DFT results

tetragonal NiCu (P4/nmm); r²SCAN (remark: metallic, and in good metals electrons carry most of the heat); PBEsol Wiedemann-Franz electronic thermal conductivity κ$_{el}$ at 300 K: 240 W/(m K); K/G: 2.42; longitudinal wave velocity: 5.62 km/s; v$_t$: 2.90 km/s; mean sound speed: 3.25 km/s; Debye characteristic temperature: 435 K; minimal lattice thermal conductivity (k$_{min}$): 1.3 W/(m K)
orthorhombic Mg$_3$Rh$_2$Au (Cmmm); r²SCAN (remark: metallic, and in good metals electrons carry most of the heat); κ$_e$ (Wiedemann–Franz, 300 K): 150 W/(m K); K/G: 1.87; longitudinal wave velocity: 4.88 km/s; v$_t$: 2.73 km/s; mean sound speed: 3.04 km/s; Debye characteristic temperature: 363 K; minimal lattice thermal conductivity (k$_{min}$): 0.93 W/(m K)